DFT results

## Ru(C6H6)(a) → Ru(a) + C6H6(a) on the RuAl(110) surface terminated by both Al and Ru
rev-vdW-DF2 results
remark: this method puts whole depositions too far uphill
reaction energy with each species adsorbed separately: 0.54 eV

## OsAl (Pm-3m), He_i, most stable site, He next to 2 Os and 4 Al, He taken from He gas
r2SCAN+rVV10 on rescaled r2SCAN geometries results
remark: not checked against measurements
solution energy E_sol excluding zero-point energy: 5.00 eV
ZPE-corrected solution energy (ZPE from r2SCAN): 5.09 eV

## IrO2 (P42/mnm), C migration by the interstitial mechanism, at rest C takes a site of O and pushes that atom out, in the fastest direction, along [001]
r2SCAN + harmonic transition-state theory results
remark: not checked against measurements; most of the impurity would be trapped at vacancies, so a measured diffusivity would be lower
base-10 logarithm of the diffusivity D (m²/s) at 100 °C: -29.7
base-10 logarithm of the diffusivity D (m²/s) at 400 °C: -19.5
base-10 logarithm of the diffusivity D (m²/s) at 800 °C: -14.8
diffusion E_a (local Arrhenius slope, 400 °C): 1.68 eV
log10 D_0 (D_0 in m²/s, T = 400 °C): -6.9

## wurtzite AlN, Si_Al-Zr_Al pair, charge 0, spin 1, about C1 symmetry, nucleus: N with 1 Si at 1.71 Å, 2 Al at 1.86 to 1.92 Å and 1 Zr at 2.18 Å, 2.18 Å from the atom with the most spin
r2SCAN on HSE06 geometries results
integrated spin magnetization in the atom's Voronoi volume: 0.098 electrons

## Ge substituting for Cu at the coincidence interface of Al-terminated θ-CuAl2(001) with two sheets of graphene, one solute atom per 1.08 nm², matched at 3:20 surface cells, rotated by 15°, graphene strained by 3.5% and -0.4%
r2SCAN+rVV10 results
remark: the same calculation in r2SCAN missed its lab check; an idealized interface, with no sites tried inside the graphene
solute-induced change in the work of separation per solute atom in the Rice-Wang model, solute on the CuAl2 side after fracture (negative = embrittling): 0.03 eV
areal change in work of separation caused by the solute (negative if embrittling), solute on the CuAl2 fracture surface: 0.00 J/m2

## RuCl2(CO)3 on Cl-precovered Ru(0001) (3.9 Cl/nm²), 1.02 nm² cell
rev-vdW-DF2 results
remark: the layer rearranges into a higher form than its reference, and a lower one may exist
nearest-neighbour distance from adsorbate Ru to surface Ru: 2.76 Å
minimum adsorbate–surface C–Ru distance: 1.99 Å
minimum adsorbate–surface Cl–Ru distance: 2.40 Å
maximum Ru–C bond distance in the adsorbate: 2.17 Å
maximum C–O bond distance in the adsorbate: 1.18 Å
maximum Ru–Cl bond distance in the adsorbate: 2.56 Å

## otherwise H-covered 4H-SiC(11-20), reaction SiH2(g) + CH3* → CH2(SiH3)* (insertion in a surface bond) at a surface Si atom, a neighbouring C bears H, 1.07 nm² cell
HSE06-D3(BJ)//r2SCAN+rVV10 results
remark: not checked against measurements
activation energy from the adsorbed state: 0.80 eV
transition-state energy relative to the separated reactants: 0.27 eV
activation barrier for the reverse reaction: 3.02 eV

## β-Si3N4 (P63/m), P_Si-Ti_Si pair, charge -2, spin 1/2, about C1 symmetry, nucleus: N with 1 P at 1.66 Å, 1 Si at 1.69 Å and 1 Ti at 1.94 Å, 1.94 Å from the atom with the most spin
HSE06 results
¹⁴N principal hyperfine coupling constant (smallest in magnitude): -3.99 MHz
¹⁴N principal hyperfine coupling constant (middle by magnitude): -4.54 MHz
largest-magnitude principal value of the ¹⁴N hyperfine tensor: -6.15 MHz
core-polarization correction to the ¹⁴N Fermi-contact hyperfine coupling: 0.58 MHz